With ωB97M-V/SMD//B3LYP-D4, we obtain for the acid hydrolysis of the Si–Si bond in the silicon cluster model Si(SiH3)F2-SiH3 by H3O⁺ in aqueous solution (explicit solvation by 3 extra waters, 1 molar etchant, direct channel, not via an adduct) (remark: this method missed its lab check; the change with temperature is unreliable; probably too high, as the hydronium must stay beside the bond) an overall free-energy barrier ΔG‡ (80 °C, largest climb from the reactants or any earlier minimum) of 160.7 kJ/mol, a log₁₀(k_TST/s⁻¹) per bond (80 °C, [etchant] = 1 M) of -10.9, an overall free-energy barrier ΔG‡ (160 °C, largest climb from the reactants or any earlier minimum) of 175.8 kJ/mol and a log₁₀(k_TST/s⁻¹) per bond (160 °C, [etchant] = 1 M) of -8.2.
With ωB97M-V/SMD//B3LYP-D4, we obtain for the aqueous-phase peroxyacetic acid oxidation of the Si-H bond in a Si(GeH3)(SiH3)(OH)-H cluster representing SiGe (3 additional explicit water molecules, 1 M etchant, stepwise oxidation) (remark: this method missed its lab check; the change with temperature is unreliable) an overall free-energy barrier ΔG‡ (80 °C, largest climb from the reactants or any earlier minimum) of 112.2 kJ/mol and a log₁₀(k_TST/s⁻¹) per bond (80 °C, [etchant] = 1 M) of -3.7.